With optB88-vdW, we obtain for Mn2ZrWO8 (Cmmm) (remark: not the ground state; doubtful: it includes the strain energy of another functional's geometry) a formation enthalpy of -2.5 eV per atom. Calculations on Ca4BiAsO (Cmcm, #63) with DFT (PBEsol) yield a formation enthalpy of -1.7 eV per atom. With BLYP, we obtain for La4IrRh3Au2 (Cm, #8) (remark: doubtful: it includes the strain energy of another functional's geometry) a formation enthalpy of -0.8 eV per atom. With DFT (PBEsol), we obtain for Ti8Cd2CuAg (Pmm2, #25) a formation enthalpy of -0.1 eV per atom. Calculations on Ba4Zn2Bi3Sb (Cm, #8) with vdW-DF-cx (remark: doubtful: it includes the strain energy of another functional's geometry) yield a formation enthalpy of -0.8 eV per atom. With r2SCAN meta-GGA, we obtain for Ni4Au2Sn7 (C2/m, #12) a formation enthalpy of -0.2 eV per atom. Calculations on ZnAl2SiAs4 (I-42m, #121) with rVV10 yield a formation enthalpy of -0.3 eV per atom. With GAM, we obtain for TiTaZnC (R3m, #160) (remark: doubtful: it includes the strain energy of another functional's geometry) a formation enthalpy of -0.2 eV per atom. Calculations on Nb2IrPd (P4/mmm, #123) with DFT-LDA (remark: doubtful: it includes the strain energy of another functional's geometry) yield a formation enthalpy of -0.5 eV per atom. Calculations on ScPtAgZn (F-43m, #216) with r²SCAN+rVV10+SOC yield a formation enthalpy of -0.6 eV per atom. With PET-OMat-S (machine-learned potential), we obtain for MnFe3Ni (R3m, #160) a formation enthalpy of 0.1 eV per atom. With vdW-DF-cx, we obtain for A15 Ta3Sn (remark: doubtful: it includes the strain energy of another functional's geometry) a formation enthalpy of 0.0 eV per atom. With r²SCAN+SOC, we obtain for ScZrZn2 (Fm-3m, #225) a formation enthalpy of -0.3 eV per atom. Calculations on Zn4HgSeTe4 (P1, #1) with DFT (PBEsol) yield a formation enthalpy of -0.4 eV per atom. With HSE06 hybrid DFT, we obtain for CaLa2Zn (Immm) (remark: doubtful: it includes the strain energy of another functional's geometry) a formation enthalpy of -0.1 eV per atom. With PBEsol+D3, we obtain for CsCd2BO3Cl2 (R32, #155) a formation enthalpy of -1.8 eV per atom.